First-principles data

| compound | case | method | remark | work function of the adsorbate-covered surface [eV] |
|---|---|---|---|---|
| 0.25 ML O(hcp)/Ru(0001)-(2×2) | adsorbed product of the step Ru(dmbd)(CO)3 → Ru(dmbd)(CO)2* + CO* (dmbd = 2,3-dimethylbutadiene), coverage = 0.99/nm2 | r²SCAN on r²SCAN+rVV10 geometries | the product may have lower forms | 4.51 |
| Mo(110) slab with a p(2×1) array of O adatoms in threefold-coordinated hollows (½ monolayer) | adsorbed product of the step N2H4 → NHNH2* + H* (N2H4 dissociates at a bond to H), coverage = 0.89/nm2 | r²SCAN on r²SCAN+rVV10 geometries | the product may have lower forms | 4.33 |
| pristine Rh(111) | reacted GeCl4 (split into Ge (on Rh) and 4 × Cl (on Rh)), coverage = 1.01/nm2 | r²SCAN on r²SCAN+rVV10 geometries | other products may be lower | 4.99 |
| pristine TiN (100) facet | adsorbed product of the step HfCl4 → HfCl3* + Cl*, coverage = 0.86/nm2 | r²SCAN on r²SCAN+rVV10 geometries | the program warned about the relaxation's electronic state; the product may have lower forms | 3.73 |
| pristine Ir(111) | intact adsorbed HNMe2, coverage = 0.98/nm2 | r²SCAN on r²SCAN+rVV10 geometries | - | 4.31 |
| bare CoSi2(111), ending in a Si-Co-Si trilayer | intact adsorbed Mo(CO)6, coverage 0.91 per nm² | r²SCAN on r²SCAN+rVV10 geometries | at best metastable, as a reacted form is lower | 4.79 |
| clean C54 TiSi2(001) surface | intact adsorbed H2O, coverage = 0.64/nm2 | r²SCAN on r²SCAN+rVV10 geometries | the thin slab distorts; the surface is metastable, as it has a lower form | 3.47 |
| bare NiSi(010), in the setting Pnma, whose b is the shortest axis | reacted AlH3(NMe3) (split into C3H11AlN (on Ni and Si) and H (on Si)), coverage 0.89 per nm² | r²SCAN on r²SCAN+rVV10 geometries | the thin slab distorts; the surface is metastable, as it has a lower form; other products may be lower | 3.12 |
| pristine Co(0001) | reacted HBr (split into Br (on Co) and H (on Co)), coverage = 1.19/nm2 | r²SCAN on r²SCAN+rVV10 geometries | other products may be lower | 4.91 |
| pristine Cu(111) | intact adsorbed C2F4, coverage = 1.14/nm2 | r²SCAN on r²SCAN+rVV10 geometries | - | 5.62 |
| pristine RuAl (110) facet | intact adsorbed pyrrole, coverage = 1.00/nm2 | r²SCAN on r²SCAN+rVV10 geometries | - | 3.77 |